Computed values

1. RbAu2PSe4 (I222): PBEsol mean atomic volume 27.9 A^3/atom
2. Cs2KRhF6(110) (Fm-3m), 12.7 Å slab: HSE06 electron affinity χ 1.72 eV